Formula	Space group	Case	Functional	Remark	Result
W3MoO12	Amm2	+2.4% uniaxial strain along [010], other dimensions held	r2SCAN meta-GGA	-	uniaxial stress (+ tensile, − compressive) 8.005 GPa
lanthanum copper zirconium sulfide La2CuZrS6	Fm-3m, #225	-	DFT (PBEsol)	-	atomic volume 21.1 Å^3/atom
iridium vanadium oxide IrVO3	R3c, #161	-	PBE+rVV10L	not the ground state	magnetic moment per atom 0.00 μB per atom
sodium hydrogen selenate	P21/c, #14	-1.2% uniaxial strain along [001]	DFT-LDA	-	calculated smallest valence-to-conduction band gap at the same k-point 3.554 eV
Li-Zn compound Li3Zn	Fm-3m, #225	-	PET-OMat-S (machine-learned potential)	-	frequency of the lowest Γ-point optical mode (negative values denote imaginary frequencies) 168.4 cm-1
In-Cu-Sn compound In2CuSn	Fm-3m, #225	on the lattice of Ag2CuSn	DFT (PBEsol)	doubtful	density of electronic states g(E) within roughly 0.2 eV on either side of the Fermi level 0.448 states/eV per atom; mean carrier speed at the Fermi energy 9.552 10⁵ m/s
Eu3STe2	P-3m1	-	r2SCAN meta-GGA	-	Hill shear modulus 28.98 GPa; Young's modulus E in the Hill approximation 70.15 GPa; c11 75.51 GPa; c12 18.10 GPa; c13 27.02 GPa; c33 67.92 GPa
aluminum chloride	-	sheet	DFT (PBE)	-	ionization potential (IP) 7.96 eV
calcium cadmium zinc oxide Ca2CdZn2O5	R3m, #160	-	DFT-LDA	-	electron effective mass m* 0.25 m_e
gallium aluminum phosphide GaAlP2	Cm, #8	Cm order with 56% unlike pairs	GFN1-xTB (tight binding)	-	total energy with respect to the Cm configuration with 44% unlike-atom pairs -6.029 meV atom⁻¹
W4SSe7	Cm	-	DFT-LDA	-	atomic volume 19.3 Å^3/atom
nickel germanide Ni2Ge3	P-3m1, #164	-	WC	doubtful: it relaxed to a cell whose proportions differ from the given one's by over 8%	E_f -0.11 eV atom⁻¹
Zn5S3SeTe	R3m, #160	-	PET-OMat-S (machine-learned potential)	-	c44 24.57 GPa
lead zirconium titanium oxide Pb3ZrTi2O9	Pmm2, #25	-1% biaxial strain in the (001) plane	DFT (PBE)	doubtful: it relaxed to a cell whose proportions differ from the given one's by over 8%	atomic volume 14.5 Å^3/atom
FeB-type thorium monosilicide	-	-	DFT (PBEsol)	-	density of electronic states g(E) within roughly 0.2 eV on either side of the Fermi level 0.722 states/eV per atom; Hill shear modulus 41.94 GPa; Young's modulus E in the Hill approximation 110.7 GPa; Voigt-Reuss-Hill Poisson ratio ν_VRH 0.319; polycrystalline longitudinal sound velocity 4.147 km s⁻¹; polycrystalline shear wave velocity 2.138 km s⁻¹
lead ruthenium oxide PbRu3O8	Cmmm, #65	-0.5% biaxial strain in the (001) plane	DFT (PBE)	-	distance from ruthenium to the furthest atom in its first coordination sphere 2.027 angstrom; strain along the (001) plane normal 0.407 %